* polar Pca2₁ ZrO2 with cation-site fractions of 6.25% La and 6.25% Nb, Zr28La2Nb2O64 SQS (one configuration), (001) film strained biaxially by -2%, collective polarization reversal, anions crossing the cation planes, Pbcm-mediated: r²SCAN (remark: the same calculation in r2SCAN+rVV10 missed its lab check; real films switch at far lower fields) intrinsic coercive field from max. dE/dP along the path, forward switching 13.4 MV/cm, intrinsic Ec from the steepest slope of the path (backward) 12.2 MV/cm
* polar orthorhombic (Pca21) ZrO2 with Ba on 6.25% of the cation sites and Ta on 12.5% of the cation sites, stress-free, one quasi-random Zr26Ta4Ba2O64 cell, uniform polarization reversal with the polar and spacer layers swapping roles: GGA-PBEsol (remark: the same calculation in r2SCAN+rVV10 missed its lab check; real films switch at far lower fields) intrinsic coercive field from max. dE/dP along the path, forward switching 9.7 MV/cm, intrinsic Ec from the steepest slope of the path (backward) 8.8 MV/cm
* wurtzite AlN alloyed with Ca and Ti at 8.33% and 8.33% of the cation sites, respectively, (0001)-oriented film at +1% epitaxial strain, biaxial, one Al40Ca4Ti4N48 special quasirandom structure, uniform switching through the hexagonal layered (h-BN-type) phase: LDA (remark: the same calculation in r2SCAN+rVV10 missed its lab check; real films switch at far lower fields) intrinsic coercive field from max. dE/dP along the path, forward switching 25.2 MV/cm, intrinsic Ec from the steepest slope of the path (backward) 23.8 MV/cm
* Pca2₁ Hf0.25Zr0.75O2 with 3.12% Ge on the cation sites, stress-free cell, one SQS of composition Zr24Hf7GeO64, uniform +P to -P reversal, polar ↔ spacer layers: r²SCAN (remark: the same calculation in r2SCAN+rVV10 missed its lab check; another path to the same state is lower; real films switch at far lower fields) intrinsic coercive field from max. dE/dP along the path, forward switching 11.0 MV/cm, intrinsic Ec from the steepest slope of the path (backward) 11.2 MV/cm
* polar orthorhombic (Pca21) HfO2 with Sr on 6.25% of the cation sites and compensating vacancies on 3.12% of the O sites, (111) film at -2% biaxial strain, one quasi-random Hf30Sr2O62 cell, uniform polarization reversal with oxygen crossing the cation planes, through Pbcm: r²SCAN (remark: the same calculation in r2SCAN+rVV10 missed its lab check; real films switch at far lower fields) intrinsic coercive field from max. dE/dP along the path, forward switching 16.7 MV/cm, intrinsic Ec from the steepest slope of the path (backward) 19.5 MV/cm
* polar o-Hf0.5Zr0.5O2 with 12.5% of the cations replaced by Gd and 3.12% of the O sites left vacant as compensation, Hf14Zr14Gd4O62 SQS (one configuration), (111) film strained biaxially by 0%, collective polarization reversal, anions crossing the cation planes, Pbcm-mediated: GGA-PBEsol (remark: the same calculation in r2SCAN+rVV10 missed its lab check; real films switch at far lower fields) intrinsic coercive field from max. dE/dP along the path, forward switching 22.2 MV/cm, intrinsic Ec from the steepest slope of the path (backward) 27.5 MV/cm
* wurtzite ZnO doped with 25% Cd on the cation sites, (0001)-oriented film at 0% epitaxial strain, biaxial, one Zn36Cd12O48 special quasirandom structure, uniform switching through the hexagonal layered (h-BN-type) phase: r²SCAN (remark: the same calculation in r2SCAN+rVV10 missed its lab check; real films switch at far lower fields) intrinsic coercive field from max. dE/dP along the path, forward switching 26.4 MV/cm, intrinsic Ec from the steepest slope of the path (backward) 26.4 MV/cm
* wurtzite GaN with Li on 2.08% of the cation sites and Hf on 4.17% of the cation sites, stress-free, one quasi-random Ga45Hf2LiN48 cell, uniform polarization reversal through the layered hexagonal structure: LDA (remark: the same calculation in r2SCAN+rVV10 missed its lab check; real films switch at far lower fields) intrinsic coercive field from max. dE/dP along the path, forward switching 35.1 MV/cm, intrinsic Ec from the steepest slope of the path (backward) 35.0 MV/cm
* polar o-ZrO2 with 6.25% of the cations replaced by Mg and 3.12% of the O sites left vacant as compensation, Zr30Mg2O62 SQS (one configuration), (111) film strained biaxially by 0%, collective polarization reversal, anions crossing the cation planes, Pbcm-mediated: r2SCAN+rVV10 (remark: this method missed its lab check; real films switch at far lower fields) intrinsic coercive field from max. dE/dP along the path, forward switching 17.5 MV/cm, intrinsic Ec from the steepest slope of the path (backward) 15.0 MV/cm
* wurtzite ZnS doped with 50% Cd on the cation sites, fully relaxed, one Zn24Cd24S48 SQS, uniform switching through the layered hexagonal (P6_3/mmc) structure: GGA-PBEsol (remark: the same calculation in r2SCAN+rVV10 missed its lab check; real films switch at far lower fields) intrinsic coercive field from max. dE/dP along the path, forward switching 34.6 MV/cm, intrinsic Ec from the steepest slope of the path (backward) 34.6 MV/cm
* N-substituted o-ZrO2 (Pca2₁, polar) with N on 3.12% of anion sites and compensating vacancies on 1.56% of O sites, (111) film, biaxial strain of -2%, Zr32O61N2 cell, uniform switching where the spacer layers take over the polar role and vice versa: r2SCAN+rVV10 (remark: this method missed its lab check; real films switch at far lower fields) intrinsic coercive field from max. dE/dP along the path, forward switching 10.0 MV/cm, intrinsic Ec from the steepest slope of the path (backward) 4.9 MV/cm
* polar Pca2₁ HfO2 with cation-site fractions of 6.25% Al and 3.12% Mo, zero stress, one Hf29Al2MoO64 SQS supercell, coherent switching path through the t-phase: GGA-PBEsol (remark: the same calculation in r2SCAN+rVV10 missed its lab check; the tetragonal structure is distorted; real films switch at far lower fields) intrinsic coercive field from max. dE/dP along the path, forward switching 19.1 MV/cm, intrinsic Ec from the steepest slope of the path (backward) 11.8 MV/cm
* ZnO:Se (wurtzite, 8.33% of anion sites substituted), stress: 0, cell: Zn48O44Se4, polarization switching: homogeneous, path: via layered hexagonal: r²SCAN (remark: the same calculation in r2SCAN+rVV10 missed its lab check; real films switch at far lower fields) intrinsic coercive field from max. dE/dP along the path, forward switching 24.8 MV/cm, intrinsic Ec from the steepest slope of the path (backward) 24.8 MV/cm
* AlN:P (wurtzite, 8.33% of anion sites substituted), stress: 0, cell: Al48P4N44, polarization switching: homogeneous, path: via layered hexagonal: GGA-PBEsol (remark: the same calculation in r2SCAN+rVV10 missed its lab check; real films switch at far lower fields) intrinsic coercive field from max. dE/dP along the path, forward switching 36.7 MV/cm, intrinsic Ec from the steepest slope of the path (backward) 36.7 MV/cm
* Mg-substituted polar orthorhombic ZrO2 with Mg on 3.12% of cation sites, having compensating vacancies on 1.56% and uncompensated vacancies on 3.12% of its O sites, stress-free cell, one SQS of composition Zr31MgO61, uniform +P to -P reversal, polar ↔ spacer layers: LDA (remark: the same calculation in r2SCAN+rVV10 missed its lab check; real films switch at far lower fields) intrinsic coercive field from max. dE/dP along the path, forward switching 8.0 MV/cm, intrinsic Ec from the steepest slope of the path (backward) 5.8 MV/cm
* wurtzite AlN with Si on 6.25% of the cation sites and compensating vacancies on 2.08% of the cation sites, (0001) film at 0% biaxial strain, one quasi-random Al44Si3N48 cell, uniform polarization reversal through the layered hexagonal structure: GGA-PBEsol (remark: the same calculation in r2SCAN+rVV10 missed its lab check; real films switch at far lower fields) intrinsic coercive field from max. dE/dP along the path, forward switching 33.9 MV/cm, intrinsic Ec from the steepest slope of the path (backward) 33.9 MV/cm
* polar Pca2₁ Hf0.5Zr0.5O2 with cation-site fractions of 3.12% Y and 3.12% P, cell relaxed to zero stress, single Hf15Zr15YPO64 SQS, all units switched together through Pbcm, oxygen penetrating the cation planes: GGA-PBEsol (remark: the same calculation in r2SCAN+rVV10 missed its lab check; real films switch at far lower fields) intrinsic coercive field from max. dE/dP along the path, forward switching 32.5 MV/cm, intrinsic Ec from the steepest slope of the path (backward) 35.5 MV/cm
* polar o-HfO2 with 6.25% of the cations replaced by La and 1.56% of the O sites left vacant as compensation, (111) epitaxial film, biaxial strain of -2%, alloy modelled by one Hf30La2O63 SQS, spatially uniform switching where the spacer layers turn polar and the polar layers turn into spacers: r2SCAN+rVV10 (remark: this method missed its lab check; real films switch at far lower fields) intrinsic coercive field from max. dE/dP along the path, forward switching 8.6 MV/cm, intrinsic Ec from the steepest slope of the path (backward) 8.4 MV/cm
* C-substituted o-ZrO2 (Pca2₁, polar) with C on 1.56% of anion sites and compensating vacancies on 1.56% of O sites, stress: 0, cell: Zr32CO62, polarization switching: homogeneous, path: via tetragonal: GGA-PBEsol (remark: the same calculation in r2SCAN+rVV10 missed its lab check; real films switch at far lower fields) intrinsic coercive field from max. dE/dP along the path, forward switching 5.8 MV/cm, intrinsic Ec from the steepest slope of the path (backward) 5.8 MV/cm
* polar o-HfO2 with 6.25% of the cations replaced by Lu and 1.56% of the O sites left vacant as compensation, Hf30Lu2O63 SQS (one configuration), (111) film strained biaxially by +2%, collective polarization reversal, anions crossing the cation planes, Pbcm-mediated: r2SCAN+rVV10 (remark: this method missed its lab check; real films switch at far lower fields) intrinsic coercive field from max. dE/dP along the path, forward switching 20.4 MV/cm, intrinsic Ec from the steepest slope of the path (backward) 19.2 MV/cm
* wurtzite AlN alloyed with In and Y at 8.33% and 8.33% of the cation sites, respectively, fully relaxed, one Al40In4Y4N48 SQS, uniform switching through the layered hexagonal (P6_3/mmc) structure: LDA (remark: the same calculation in r2SCAN+rVV10 missed its lab check; real films switch at far lower fields) intrinsic coercive field from max. dE/dP along the path, forward switching 27.8 MV/cm, intrinsic Ec from the steepest slope of the path (backward) 27.0 MV/cm
* polar Pca2₁ HfO2 with cation-site fractions of 12.5% Sc and 6.25% W, zero stress, one Hf26Sc4W2O64 SQS supercell, coherent switching path through the t-phase: LDA (remark: the same calculation in r2SCAN+rVV10 missed its lab check; the tetragonal structure is distorted; real films switch at far lower fields) intrinsic coercive field from max. dE/dP along the path, forward switching 17.8 MV/cm, intrinsic Ec from the steepest slope of the path (backward) 15.5 MV/cm
* polar orthorhombic (Pca21) Hf0.5Zr0.5O2 with Se on 1.56% of the anion sites, stress-free, one quasi-random Hf16Zr16O63Se cell, uniform polarization reversal through the tetragonal structure: GGA-PBEsol (remark: the same calculation in r2SCAN+rVV10 missed its lab check; the tetragonal structure is distorted; real films switch at far lower fields) intrinsic coercive field from max. dE/dP along the path, forward switching 14.7 MV/cm, intrinsic Ec from the steepest slope of the path (backward) 13.2 MV/cm
* polar Pca2₁ HfO2 with cation-site fractions of 6.25% Sr and 6.25% Mo, zero stress, one Hf28Sr2Mo2O64 SQS supercell, coherent switching path through the t-phase: r2SCAN+rVV10 (remark: this method missed its lab check; real films switch at far lower fields) intrinsic coercive field from max. dE/dP along the path, forward switching 6.8 MV/cm, intrinsic Ec from the steepest slope of the path (backward) 8.9 MV/cm
* polar orthorhombic (Pca21) Hf0.5Zr0.5O2 with Gd on 6.25% of the cation sites and compensating vacancies on 1.56% of the O sites, (001) film at +2% biaxial strain, one quasi-random Hf15Zr15Gd2O63 cell, uniform polarization reversal with the polar and spacer layers swapping roles: r2SCAN+rVV10 (remark: this method missed its lab check; the path passes a structure below both polar states; probably an upper bound; real films switch at far lower fields) intrinsic coercive field from max. dE/dP along the path, forward switching 19.2 MV/cm, intrinsic Ec from the steepest slope of the path (backward) 19.6 MV/cm
* wurtzite-structure AlN with an overall cation-site Y fraction of 16.7% and the dopants placed only in every other basal plane, stress: 0, cell: Al40Y8N48, polarization switching: homogeneous, path: via layered hexagonal: r²SCAN (remark: the same calculation in r2SCAN+rVV10 missed its lab check; real films switch at far lower fields) intrinsic coercive field from max. dE/dP along the path, forward switching 31.8 MV/cm, intrinsic Ec from the steepest slope of the path (backward) 31.8 MV/cm
* polar Pca2₁ ZrO2 with cation-site fractions of 3.12% Ca and 6.25% Nb, zero stress, one Zr29Nb2CaO64 SQS supercell, coherent switching path through the t-phase: r²SCAN (remark: the same calculation in r2SCAN+rVV10 missed its lab check; real films switch at far lower fields) intrinsic coercive field from max. dE/dP along the path, forward switching 9.3 MV/cm, intrinsic Ec from the steepest slope of the path (backward) 8.8 MV/cm
* polar o-HfO2 with 6.25% of the cations replaced by In and 1.56% of the O sites left vacant as compensation, ε = +2% (biaxial), (111) film, Hf30In2O63 SQS supercell, uniform P reversal along the tetragonal-mediated path: GGA-PBEsol (remark: the same calculation in r2SCAN+rVV10 missed its lab check; the tetragonal structure is distorted; real films switch at far lower fields) intrinsic coercive field from max. dE/dP along the path, forward switching 13.0 MV/cm, intrinsic Ec from the steepest slope of the path (backward) 14.1 MV/cm
* w-Al0.75Sc0.25N with 6.25% Zr and 2.08% compensating vacancies on the cation sublattice, (0001)-oriented film at -2% epitaxial strain, biaxial, one Al32Sc12Zr3N48 special quasirandom structure, uniform switching through the hexagonal layered (h-BN-type) phase: r²SCAN (remark: the same calculation in r2SCAN+rVV10 missed its lab check; real films switch at far lower fields) intrinsic coercive field from max. dE/dP along the path, forward switching 28.4 MV/cm, intrinsic Ec from the steepest slope of the path (backward) 28.2 MV/cm
* Pca2₁ ZrO2 with 6.25% Nb on cation sites and 3.12% N on anion sites, cell relaxed to zero stress, single Zr30Nb2O62N2 SQS, all units switched together through Pbcm, oxygen penetrating the cation planes: LDA (remark: the same calculation in r2SCAN+rVV10 missed its lab check; real films switch at far lower fields) intrinsic coercive field from max. dE/dP along the path, forward switching 14.6 MV/cm, intrinsic Ec from the steepest slope of the path (backward) 14.4 MV/cm
* polar orthorhombic (Pca21) HfO2 with Al on 6.25% of the cation sites and H on 3.12% of the anion sites, stress-free, one quasi-random Hf30Al2O62H2 cell, uniform polarization reversal with the polar and spacer layers swapping roles: r²SCAN (remark: the same calculation in r2SCAN+rVV10 missed its lab check; another path to the same state is lower; real films switch at far lower fields) intrinsic coercive field from max. dE/dP along the path, forward switching 14.7 MV/cm, intrinsic Ec from the steepest slope of the path (backward) 8.7 MV/cm
* wurtzite GaN with Zn on 8.33% of the cation sites and Hf on 8.33% of the cation sites, (0001) film at 0% biaxial strain, one quasi-random Ga40Zn4Hf4N48 cell, uniform polarization reversal through the layered hexagonal structure: r²SCAN (remark: the same calculation in r2SCAN+rVV10 missed its lab check; real films switch at far lower fields) intrinsic coercive field from max. dE/dP along the path, forward switching 36.8 MV/cm, intrinsic Ec from the steepest slope of the path (backward) 36.4 MV/cm